First-principles data

Crystal	Case	Functional	Remark	Result
bare RuO2(110)	ordered monolayer of the carboxylic acid C13H26O2 (R-COOH → RCOO* + H*, R = dodecyl, H* on a surface anion), 5.1 molecules per nm², 2 per cell	r²SCAN+rVV10 on rev-vdW-DF2 geometries	this kind of calculation missed its lab check; r2SCAN+rVV10's magnetism here may be an artefact; such changes were mostly too negative; not every molecule is bonded to the surface; protons moved, so the layer isn't quite the equation's product; without spin, though the layer may be magnetic	change in work function on coating -1.21 eV
clean GaN(10-10) surface	ordered monolayer of the phosphonic acid C18H39O3P (R-PO(OH)2 → RPO3H* + H*, R = octadecyl, H* on a surface anion), 2.43 molecules/nm², 2 per cell	r²SCAN+rVV10 on rev-vdW-DF2 geometries	this kind of calculation missed its lab check; such changes were mostly too negative; protons moved, so the layer isn't quite the equation's product	change in work function on coating (the step in the vacuum level, with no band bending) 0.80 eV
bare β-Ga2O3(010)	ordered monolayer of the phosphonic acid C12H27O3P (R-PO(OH)2 → RPO3H* + H*, R = dodecyl, H* on a surface anion), 1.46 molecules per nm², 1 per cell	optB88-vdW on rev-vdW-DF2 geometries	this kind of calculation missed its lab check; such changes were mostly too negative; protons moved, so the layer isn't quite the equation's product	change in work function on coating (the step in the vacuum level, with no band bending) 0.21 eV
bare Ru(0001)	ordered monolayer of the carboxylic acid C12H25NO2 (R-COOH → RCOO* + ½ H2, R = 11-aminoundecyl), 4.54 molecules per nm², 2 per cell	BEEF-vdW on rev-vdW-DF2 geometries	this kind of calculation missed its lab check; such changes were mostly too negative	change in work function on coating -2.23 eV
bare monoclinic HfO2(-111)	ordered monolayer of the carboxylic acid C7HF5O2 (R-COOH → RCOO* + H*, R = pentafluorophenyl, H* on a surface anion), 3.44 molecules per nm², 3 per cell	BEEF-vdW on rev-vdW-DF2 geometries	this kind of calculation missed its lab check; such changes were mostly too negative	change in work function on coating (the step in the vacuum level, with no band bending) -0.25 eV
bare tetragonal SrTiO3(001), SrO-ended	ordered monolayer of the carboxylic acid C19H38O2 (R-COOH → RCOO* + H*, R = octadecyl, H* on a surface anion), 4.95 molecules per nm², 3 per cell	rev-vdW-DF2	this kind of calculation missed its lab check; such changes were mostly too negative	change in work function on coating (the step in the vacuum level, with no band bending) 2.01 eV
H-terminated diamond(111), with one H on each top C atom	ordered monolayer of the alkyne C14H26 (C-H* + R-C≡CH → C-CH=CHR*, R = dodecyl), 4.56 molecules/nm², 1 per cell	r²SCAN+rVV10 on rev-vdW-DF2 geometries	this kind of calculation missed its lab check; such changes were mostly too negative	change in work function on coating (the step in the vacuum level, with no band bending) -0.39 eV
clean MgO(100) surface	ordered monolayer of the alcohol C4H10O (R-OH → RO* + H*, R = butyl, H* on a surface anion), 3.25 molecules/nm², 2 per cell	rev-vdW-DF2	this kind of calculation missed its lab check; such changes were mostly too negative; protons moved, so the layer isn't quite the equation's product	change in work function on coating (the step in the vacuum level, with no band bending) -0.05 eV